{"compound": "Te-doped InAs (F-43m, 6.25% of As sites substituted, 1.1×10²¹ cm⁻³)", "system": "ordered neutral dopants, r2SCAN+rVV10 lattice parameters of the pristine host, spin-orbit coupling neglected", "method": "LAK on r²SCAN geometries", "remark": "the same calculation in HSE06 missed its lab check; the sampled k-points may miss some valleys", "rise of the absorption edge (undoped host with as many electrons in jellium) [eV]": 1.411, "optical effective mass (undoped host with as many electrons in jellium) [m_e]": 0.270, "unscreened plasma energy (undoped host with as many electrons in jellium) [eV]": 2.38}
{"compound": "silicon-doped InP (F-43m) with a dopant concentration of 3.1×10²⁰ atoms/cm³ (1.56% of the phosphorus replaced)", "system": "ordered neutral dopants, r2SCAN+rVV10 lattice parameters of the pristine host, spin-orbit coupling neglected", "method": "TASK on r²SCAN geometries", "remark": "the same calculation in HSE06 missed its lab check", "rise of the absorption edge (undoped host with as many holes in rigid bands) [eV]": 0.213, "optical effective mass (undoped host with as many holes in rigid bands) [m_e]": 0.487, "unscreened plasma energy (undoped host with as many holes in rigid bands) [eV]": 0.932}
{"compound": "InGaZnO4:Hf (R3m) at a doping concentration of 7.7×10²⁰ cm⁻³ (6.25% of In replaced)", "system": "crystal with Ga and Zn in separate layers, periodic array of neutral dopants, at the undoped r2SCAN lattice, site symmetry 3m, no spin-orbit coupling", "method": "r2SCAN", "remark": "the same calculation in HSE06 missed its lab check; another form is close in energy, and other methods may prefer it", "rise of the absorption edge (undoped host with as many electrons in rigid bands) [eV]": 1.005, "optical effective mass (undoped host with as many electrons in rigid bands) [m_e]": 0.391, "unscreened plasma energy (undoped host with as many electrons in rigid bands) [eV]": 1.64}
{"compound": "β-Ga2O3 (space group C2/m) doped with 3.2×10²¹ cm⁻³ Nb (8.33% substitution on the Ga sublattice)", "system": "periodic neutral impurity centers of C_1h symmetry, 6 O in the first coordination shell, pristine r2SCAN lattice vectors, non-SOC calculation", "method": "r2SCAN", "remark": "the same calculation in HSE06 missed its lab check; dopant states pin the Fermi level, so the carrier count is an estimate", "rise of the absorption edge (undoped host with as many electrons in rigid bands) [eV]": 0.797, "optical effective mass (undoped host with as many electrons in rigid bands) [m_e]": 0.382, "unscreened plasma energy (undoped host with as many electrons in rigid bands) [eV]": 1.44}